SrSc$_2$TiO$_6$ in R32; r²SCAN; electron effective mass m*: 1.22 m₀